First-principles data

At the DFT (PBEsol) level, a perovskite (BaTiO3)_8 cell with Ga occupying 1 and Nb occupying 1 of the Ti positions (lowest arrangement found, stress-free, space group Cm) (remark: not checked against measurements) shows a computed band gap of 1.9 eV. According to r2SCAN on HSE06 geometries, carbon substituting for oxygen in monoclinic HfO2 (charge +3, spin 1/2, on the O site with 3 Hf at a mean 2.08 Å, about C1 symmetry, nucleus: Hf with 6 O at 2.06 to 2.19 Å and 1 C at 2.31 Å, 2.31 Å from the atom with the most spin) has a Voronoi atomic spin population ρ of 0.091 electrons.